According to PBEsol+D3(BJ), CdAuCuSiTe₄ (space group I4̄) has an E_mix (ref. Cu₂CdSiTe₄ and Au₂CdSiTe₄, both I4̄2m) of -1.733 meV/atom.